DFT results

- amorphous SiO2 with 4.1 OH per nm², band of the rock of CH3 bonded to Si (the highest in wavenumber of 3 such; 2 modes per cell) at the reacting site after the step O-H* + SiMe3Cl → O-SiMe2Cl* + CH4, 1.5 nm² cell: rev-vdW-DF2 (remark: such values missed their lab check in r2SCAN+rVV10; one small patch, and a learned potential made the glass; the product may have lower forms) harmonic wavenumber (intensity-weighted mean) 822 cm-1
- 2×1-reconstructed (100) face of silicon with one hydrogen atom chemisorbed on every dimer atom, band of the antisymmetric deformation of CH3 bonded to N (the higher in wavenumber of 2 such; one mode per cell) at the reacting site after the step Si-H* + Hf(NEtMe)4 → Si-NEtMe* + HfH(NEtMe)3, 1.2 nm² cell: rev-vdW-DF2 (remark: the product may have lower forms) harmonic wavenumber 1456 cm-1